{"compound": "Y3Cu2Au4", "space_group": "C2/m", "method": "r2SCAN", "interband contribution to ε2 at 0.5 eV": 69, "interband contribution to ε2 at 0.75 eV": 52, "interband contribution to ε2 at 1 eV": 37, "interband contribution to ε2 at 1.25 eV": 24, "interband contribution to ε2 at 1.5 eV": 16, "interband contribution to ε2 at 2 eV": 9.2}
{"compound": "tetragonal Al3Au4Sr2Ge", "space_group": "#115", "method": "r2SCAN", "Bader volume averaged over Sr sites [Å³]": 18.6, "Bader volume averaged over Au sites [Å³]": 31.4, "Bader volume averaged over Al sites [Å³]": 10.1, "Bader volume averaged over Ge sites [Å³]": 19.7}
{"compound": "Gd2C3", "space_group": "I-43d", "method": "r2SCAN", "DOS(EF) [per eV per atom]": 0.13}
{"compound": "orthorhombic GaPtPd", "space_group": "#62", "method": "r2SCAN", "electronic density of states N(EF) with SO coupling [per eV per atom]": 0.36}